Calculated properties

We ran r2SCAN-D4//ωB97X-D3(BJ) on the gas-phase dissociation NbMe → Nb + CH3 (remark: not checked against measurements) and found that its bond dissociation energy at 0 K is 2.37 eV.